Task: estimate the TPSS result for cadmium on the calcium site in ScCaS₂ [R3̄m, No. 166] (1 in 7).
Answer: density of states within about 0.4 eV of the Fermi level 0.443 states/eV per atom

Q: What does HSE06 hybrid DFT give for lead on the gallium site in GaPdRhTi [I4̄m2, No. 119] (1 in 8)?
A: The density of states within about 0.4 eV of the Fermi level is 0.402 states/eV per atom.

Task: estimate the r²SCAN-L result for IrTa [Pmma, No. 51].
Answer: density of states within about 0.4 eV of the Fermi level 0.769 states/eV per atom

Task: estimate the DFT (PBEsol) result for VMnCsCl₆ [P312, No. 149].
Answer: density of states within about 0.4 eV of the Fermi level 0.465 states/eV per atom, spin polarisation near the Fermi level 100 % and largest spin moment on one atom 4.352 μB

Q: What does optB88-vdW give for the neutral carbon vacancy in WNb₂CN₂ [P6̄m2, No. 187] (24-atom cell)?
A: The density of states within about 0.4 eV of the Fermi level is 0.399 states/eV per atom.

Q: What does rev-vdW-DF2 give for Pt substituting for Pd in LuPd2Si2 [I4/mmm] (1 in 10)?
A: The density of states within about 0.4 eV of the Fermi level is 0.486 states/eV per atom.

Q: What does SCAN+rVV10 give for the neutral sulfur vacancy (next to 1 Nb and 2 Ta) in MoNbTa₂S₈ [Pmm2, No. 25] (24-atom cell)?
A: The density of states within about 0.4 eV of the Fermi level is 0.383 states/eV per atom.

Task: estimate the MS-B86bl result for ordered Mg₃In₀.₇₅Ga₀.₂₅ [P4/mmm, No. 123] (remark: doubtful).
Answer: density of states within about 0.4 eV of the Fermi level 0.374 states/eV per atom

Task: estimate the r2SCAN meta-GGA result for Ag₃Au₂ [I4/mmm, No. 139].
Answer: density of states within about 0.4 eV of the Fermi level 0.238 states/eV per atom

Task: estimate the r2SCAN meta-GGA result for the neutral nickel vacancy (next to 4 Au, 4 In and 3 Ni) in In₂AuNi₂ [P3m1, No. 156] (30-atom cell).
Answer: density of states within about 0.4 eV of the Fermi level 0.550 states/eV per atom

Q: What does r²SCAN+D3(BJ) give for the neutral fluorine vacancy (site 3 of 3) in GaPdF₆ [P1̄, No. 2] (32-atom cell)?
A: The density of states within about 0.4 eV of the Fermi level is 0.332 states/eV per atom.

Task: estimate the HISS result for Co substituting for Ni in Ru5Ni [R32] (1 in 4).
Answer: density of states within about 0.4 eV of the Fermi level 0.657 states/eV per atom

Q: What does vdW-DF-cx give for Pd₂Ti [I4/mmm, No. 139]?
A: The density of states within about 0.4 eV of the Fermi level is 0.656 states/eV per atom.

Task: estimate the mBEEF result for chromium on the molybdenum site in AlMoNbC [P6₃mc, No. 186] (1 in 8).
Answer: density of states within about 0.4 eV of the Fermi level 0.460 states/eV per atom

Q: What does r2SCAN meta-GGA give for mercury on the gold site (site 2 of 3) in CuAu₃ [C2/m, No. 12] (1 in 24)?
A: The density of states within about 0.4 eV of the Fermi level is 0.292 states/eV per atom.

Task: estimate the DFT (PBEsol) result for the neutral vanadium vacancy in AlRh₉V₂ [P4/mmm, No. 123] (48-atom cell).
Answer: density of states within about 0.4 eV of the Fermi level 0.906 states/eV per atom

Q: What does r²SCAN-L give for magnesium on the silver site in AgRuLa₂C [P4/mmm, No. 123] (1 in 6)?
A: The density of states within about 0.4 eV of the Fermi level is 0.540 states/eV per atom.

Q: What does DFT (PBEsol) give for the neutral carbon vacancy (next to 3 Al and 3 Ti) in Ti₂Al₄C₅ [R3̄m, No. 166] (33-atom cell)?
A: The density of states within about 0.4 eV of the Fermi level is 0.218 states/eV per atom.

Task: estimate the r2SCAN meta-GGA result for ordered SrAu₂Ga₀.₅Al₁.₅ [P4̄m2, No. 115].
Answer: density of states within about 0.4 eV of the Fermi level 0.432 states/eV per atom

Q: What does HSE06 hybrid DFT give for ordered LaZnSi₀.₇₅Ge₀.₂₅ [C2, No. 5]?
A: The density of states within about 0.4 eV of the Fermi level is 0.420 states/eV per atom.

Q: What does HSEsol give for Nb2Al [I4/mcm]?
A: The density of states within about 0.4 eV of the Fermi level is 0.528 states/eV per atom.

Task: estimate the HSE06 hybrid DFT result for oxygen on the nitrogen site (5-fold site) in Nb₄N₅ [I4/m, No. 87] (1 in 20).
Answer: density of states within about 0.4 eV of the Fermi level 0.161 states/eV per atom

Q: What does DFT (PBEsol) give for the neutral zirconium vacancy (site 2 of 4) in Zr₂B [R3m, No. 160] (24-atom cell)?
A: The density of states within about 0.4 eV of the Fermi level is 0.833 states/eV per atom.

Q: What does r²SCAN+D3(BJ) give for ordered HfS₀.₇₅Se₀.₇₅Te₀.₅ [P3m1, No. 156]?
A: The density of states within about 0.4 eV of the Fermi level is 0.185 states/eV per atom.